First-principles data

compound & space group & theory & cell volume per atom [A^3/atom] \\
\hline
Tm2CoSi2 & C2/m & DFT (r2SCAN) & 17.9 \\